r²SCAN with a full core hole predicts that an O atom (neighbours Ga at 1.82 Å (which has 4 O), Zn at 1.99 Å (5 O), In at 2.05 Å (6 O)) in InGaZnO4 in a low-density amorphous state at 5.24 g/cm³ (undefected host, quenched structure no. 5, broadening width 1 eV, energies corrected to reproduce the experimental peak in ZnO) (remark: not checked against measurements; a learned potential made the glass) has an oxygen K-edge photoabsorption cross section at peak 1 of 4 of 1.07 Mb, an O K-edge XAS peak cross-section (peak 2 of 4) of 0.71 Mb, an O K-edge XANES peak cross-section (peak 3 of 4) of 0.54 Mb and an O K-edge absorption cross section at the 4th of 4 peaks of 0.49 Mb.

r²SCAN with a full core hole gives an O atom (neighbours Ga at 1.85 Å (which has 4 O), In at 2.12 Å (5 O), In at 2.14 Å (7 O)) in amorphous In-Ga oxide (In:Ga = 3:1) (defect-free, quenched sample 5, 1 eV broadening, energy scale calibrated to ZnO's measured peak) (remark: not checked against measurements; a learned potential made the glass) an oxygen K-edge photoabsorption cross section at peak 1 of 3 of 1.12 Mb, an O K-edge XAS peak cross-section (peak 2 of 3) of 0.73 Mb and an O K-edge XANES peak cross-section (peak 3 of 3) of 0.68 Mb.

r²SCAN with half a core hole gives an O atom (neighbours Zn at 1.92 Å (which has 4 O), Zn at 1.94 Å (3 O), Zn at 2.05 Å (4 O), In at 2.14 Å (6 O); 2.52 Å from the defect) at an O vacancy (charge 0; the missing O was bonded to 2 In and 2 Zn; nearest metals Zn at 1.7 Å, In at 1.8 Å, In at 2.1 Å, Zn at 2.9 Å and Zn at 3.5 Å) in amorphous In-Zn mixed oxide with a molar In-to-Zn ratio of 1:2 (1 eV smearing, energy calibration from the experimental ZnO peak position) (remark: not checked against measurements; a learned potential made the glass; it may ionize in a larger cell) an oxygen K-edge photoabsorption cross section at peak 1 of 4 of 0.93 Mb, an O K-edge XAS peak cross-section (peak 2 of 4) of 1.01 Mb, an O K-edge XANES peak cross-section (peak 3 of 4) of 1.14 Mb and an O K-edge absorption cross section at the 4th of 4 peaks of 0.54 Mb.

r²SCAN with a full core hole predicts that an O atom (of a hydroxyl; neighbours Zn at 1.97 Å (which has 4 O), Zn at 2.01 Å (4 O), Zn at 2.02 Å (4 O); H at 1.032 Å; 1.03 Å from the defect) at interstitial H (charge +1; as a hydroxyl; nearest metals Zn at 2.3 Å, Zn at 2.3 Å, Zn at 2.6 Å, Zn at 2.6 Å and Zn at 2.7 Å) in amorphous In-Zn oxide (In:Zn = 1:5) (1 eV broadening, energy scale calibrated to ZnO's measured peak) (remark: not checked against measurements; a learned potential made the glass) has an oxygen K-edge photoabsorption cross section at peak 1 of 3 of 0.99 Mb, an O K-edge XAS peak cross-section (peak 2 of 3) of 1.01 Mb and an O K-edge XANES peak cross-section (peak 3 of 3) of 1.33 Mb.

r²SCAN with half a core hole predicts that an O atom (of a hydroxyl; neighbours Zn at 2.18 Å (which has 5 O), In at 2.24 Å (5 O), In at 2.25 Å (5 O); H at 0.986 Å; 0.99 Å from the defect) at interstitial H (charge +1; as a hydroxyl; nearest metals Zn at 2.3 Å, Zn at 2.3 Å, Zn at 2.6 Å, In at 2.6 Å and In at 2.8 Å) in amorphous In-Zn mixed oxide with a molar In-to-Zn ratio of 1:1 (1 eV smearing, energy calibration from the experimental ZnO peak position) (remark: not checked against measurements; a learned potential made the glass) has an oxygen K-edge photoabsorption cross section at peak 1 of 2 of 0.61 Mb and an O K-edge XAS peak cross-section (peak 2 of 2) of 1.43 Mb.

LAK with a full core hole on r²SCAN geometries predicts that an O atom (neighbours Ga at 1.83 Å (which has 4 O), Ga at 1.86 Å (4 O), Ga at 1.92 Å (5 O)) in a-In–Ga–Zn–O with cation ratio In:Ga:Zn = 2:3:1 (undefected host, quenched structure no. 8, broadening width 1 eV, energies corrected to reproduce the experimental peak in ZnO) (remark: not checked against measurements; a learned potential made the glass) has an oxygen K-edge photoabsorption cross section at peak 1 of 2 of 1.18 Mb and an O K-edge XAS peak cross-section (peak 2 of 2) of 0.51 Mb.

r²SCAN with a full core hole predicts that an O atom (of a hydroxyl; neighbours In at 2.18 Å (which has 6 O), In at 2.23 Å (5 O), In at 2.32 Å (5 O); H at 0.998 Å; 1.0 Å from the defect) at interstitial H (charge +1; as a hydroxyl; nearest metals In at 2.6 Å, Ga at 2.7 Å, In at 2.7 Å, In at 2.9 Å and In at 3.0 Å) in a-In–Ga–Zn–O with cation ratio In:Ga:Zn = 3:1:1 (1 eV smearing, energy calibration from the experimental ZnO peak position) (remark: not checked against measurements; a learned potential made the glass) has an oxygen K-edge photoabsorption cross section at peak 1 of 3 of 0.88 Mb, an O K-edge XAS peak cross-section (peak 2 of 3) of 0.95 Mb and an O K-edge XANES peak cross-section (peak 3 of 3) of 1.30 Mb.

r²SCAN with half a core hole predicts that an O atom (neighbours Zn at 1.91 Å (which has 4 O), Zn at 1.97 Å (5 O), Zn at 2.05 Å (5 O), In at 2.06 Å (5 O)) in a-In–Ga–Zn–O with cation ratio In:Ga:Zn = 5:1:6 (undefected host, quenched structure no. 5, broadening width 1 eV, energies corrected to reproduce the experimental peak in ZnO) (remark: not checked against measurements; a learned potential made the glass) has a cross-section at the top of the only O K-edge NEXAFS peak of 1.24 Mb.